{"formula": "Pd6AuZn2", "sg": "P42/mnm, tetragonal", "xc": "DFT-r2SCAN", "ε2^inter(3 eV)": 11, "ε2^inter(5 eV)": 5.5}